{"compound": "Pt₃Se₄Te₂", "space_group": "C2/m, no. 12", "system": "(010) slab, 3.9 Å thick", "method": "LDA", "vacuum work function [eV]": 5.48}
{"compound": "Co", "space_group": "Fm-3m", "system": "(110) surface, 11.0 Å film", "method": "PBE", "vacuum work function [eV]": 4.45, "observed": "Co (fcc, Fm-3m): work function = 5 eV"}
{"compound": "NbP", "space_group": "I4₁md, no. 109", "system": "(110) slab, 4.7 Å thick", "method": "PBE", "vacuum work function [eV]": 4.61}
{"compound": "Fe2CoMn", "space_group": "P4/mmm", "system": "(110) surface, 7.8 Å film", "method": "PBE", "vacuum work function [eV]": 4.77}
{"compound": "CoNiGeSi", "space_group": "Pmc21", "system": "(010) surface, 5.8 Å film", "method": "LDA", "vacuum work function [eV]": 4.33}
{"compound": "L10 PtZn", "space_group": "P4/mmm", "system": "(110) surface, 6.1 Å film", "method": "PBE", "vacuum work function [eV]": 4.71}
{"compound": "NiCu4Al5", "space_group": "Cm", "system": "(010) surface, 4.1 Å film", "method": "PBEsol", "vacuum work function [eV]": 4.58}
{"compound": "MnSiSb₂", "space_group": "P3m1, no. 156", "system": "(11-20) slab, 8.1 Å thick", "method": "LDA", "vacuum work function [eV]": 4.84}
{"compound": "IrCuAl₄", "space_group": "I422, no. 97", "system": "(100) slab, 12.1 Å thick", "method": "PBE", "vacuum work function [eV]": 4.24}
{"compound": "Hf6Ta2TeSSe14", "system": "sheet", "method": "PBE", "vacuum work function [eV]": 5.00}
{"compound": "SnTe₂", "system": "2D form", "method": "revPBE", "vacuum work function [eV]": 5.06}
{"compound": "CoNiCu", "space_group": "Imm2", "system": "(010) surface, 9.0 Å film", "method": "r2SCAN", "vacuum work function [eV]": 4.54}
{"compound": "TiSi2", "system": "(001) film, about 8 Å thick", "method": "SCAN", "vacuum work function [eV]": 3.77}
{"compound": "VTiCN", "space_group": "R3m", "system": "(11-20) surface, 8.8 Å film", "method": "vdW-DF2", "vacuum work function [eV]": 3.79}
{"compound": "bcc In", "system": "(110) slab, 13.1 Å thick", "method": "PW91", "vacuum work function [eV]": 3.89, "observed": "In (tetragonal, I4/mmm): work function = 4.12 eV"}
{"compound": "Sr", "space_group": "Fm-3m, no. 225", "system": "(001) slab, 18.0 Å thick", "method": "r2SCAN+D3(BJ)", "vacuum work function [eV]": 2.54, "observed": "Sr (Fm-3m): work function = 2.7 eV (approximate value, photoelectric)"}
{"compound": "Pt2SSe2Te", "space_group": "P3m1", "system": "sheet, 2 layers", "method": "PBE+D3(BJ)", "remark": "doubtful", "vacuum work function [eV]": 4.68}
{"compound": "Fe₃CoNi₂", "space_group": "C2/m, no. 12", "system": "(010) slab, 5.4 Å thick", "method": "PBEsol", "vacuum work function [eV]": 4.51}
{"compound": "CuSbPCl", "space_group": "P3m1", "system": "sheet, 2 layers", "method": "PBEsol+D3", "remark": "doubtful", "vacuum work function [eV]": 6.32}
{"compound": "Co₂GeSi", "space_group": "P2₁, no. 4", "system": "(100) slab, 4.5 Å thick", "method": "PBE", "vacuum work function [eV]": 4.32}
{"compound": "MnFe6", "space_group": "C2/m", "system": "(100) surface, 13.3 Å film", "method": "PBEsol", "vacuum work function [eV]": 3.93}
{"compound": "TiSe", "space_group": "Pnma, no. 62", "system": "(010) slab, 6.8 Å thick", "method": "PBEsol", "vacuum work function [eV]": 4.04}
{"compound": "CoCuAl", "system": "(100) slab, approximately 7 Å thick, with Ti on the outermost Al sites", "method": "vdW-DF", "vacuum work function [eV]": 3.62}
{"compound": "W₄Mo", "space_group": "R-3m, no. 166", "system": "(0001) slab, 18.2 Å thick", "method": "PBEsol", "vacuum work function [eV]": 4.21}
{"compound": "NiZnSn2", "space_group": "P-3m1", "system": "(10-10) surface, 3.6 Å film", "method": "PBEsol", "vacuum work function [eV]": 4.31}
{"compound": "NbO", "space_group": "Pm-3m, no. 221", "system": "(110) slab, 9.9 Å thick", "method": "LDA", "vacuum work function [eV]": 2.86}
{"compound": "Nb₂VSi₆", "space_group": "C222, no. 21", "system": "(001) slab, 6.5 Å thick", "method": "r2SCAN", "vacuum work function [eV]": 3.91}
{"compound": "PtSn", "system": "(10-10) slab, ~7 Å thick", "method": "optB88-vdW", "vacuum work function [eV]": 4.29}
{"compound": "Ni2Ge", "space_group": "Pnma", "system": "(010) surface, 3.8 Å film", "method": "PBEsol", "vacuum work function [eV]": 4.80}
{"compound": "BaCr₂As₂", "space_group": "I4/mmm, no. 139", "system": "(101) slab, 11.4 Å thick", "method": "r2SCAN", "remark": "not the ground state; doubtful", "vacuum work function [eV]": 3.95}
{"compound": "Sc₂BC₂", "space_group": "I4/mmm, no. 139", "system": "(110) slab, 4.7 Å thick", "method": "LDA", "vacuum work function [eV]": 3.40}
{"compound": "CuAu-type NaBi", "system": "(101) slab, 8.5 Å thick", "method": "PBE", "vacuum work function [eV]": 3.57}